First-principles data

1. Ti2IrNiCu2Al2 [No. 115]: DFT (PBEsol) lowest optical phonon at the zone centre (negative if imaginary) 76.85 cm⁻¹, resistivity from phonons at 300 K (in the basal plane) 68.71 μΩ cm, resistivity from phonons at 300 K (along c) 53.86 μΩ cm, electron-phonon coupling constant λ 0.551, electrons' mean free path at 300 K 2.440 nm